## Ta3Nb2B6 (space group No. 65)
r²SCAN results
shear modulus: 224 GPa
Young's modulus: 536 GPa

## HfTi4Bi4 (space group No. 87)
r²SCAN results
shear modulus: 27 GPa
Young's modulus: 69 GPa